{"compound": "gaseous Ta(NtBu)(NEt2)", "system": "name: (tert-butylimido)(diethylamido)tantalum", "method": "PBE0-D3(BJ)//ωB97X-D3(BJ)", "electronic energy of the triplet relative to the singlet [eV]": 0.33}
{"compound": "wurtzite ZnO with Mg on 50% of the cation sites, with the dopants confined to every second basal plane", "system": "stress-free, Zn24Mg24O48 cell, single domain", "method": "r2SCAN+rVV10", "remark": "this method missed its lab check", "piezoelectric constant d33 [pm/V]": 17.8, "piezoelectric constant d31 [pm/V]": -7.7, "piezoelectric constant d15 [pm/V]": -9.8, "piezoelectric constant d33,f of a clamped film (along c) [pm/V]": 8.72}
{"compound": "the gas-phase dissociative ionization e⁻ + MnOF → MnO + F⁺ + 2 e⁻", "method": "ωB97M-V//ωB97X-D3(BJ)", "remark": "not checked against measurements; spin-contaminated", "thermochemical threshold energy at 0 K [eV]": 22.36}
{"compound": "lone iridium adatom on the graphene surface", "method": "transition-state theory on PBEsol with r2SCAN+rVV10's prefactor", "remark": "the same calculation in r2SCAN+rVV10 missed its lab check on barriers; only a scale, as the barrier is under 3 kT", "rate per path of hopping in the easiest direction (25 °C) [s⁻¹]": 1.2e+11, "rate per path of hopping in the easiest direction (100 °C) [s⁻¹]": 1.9e+11, "rate per path of hopping in the easiest direction (250 °C) [s⁻¹]": 3.3e+11, "rate per path of hopping in the easiest direction (400 °C) [s⁻¹]": 4.5e+11}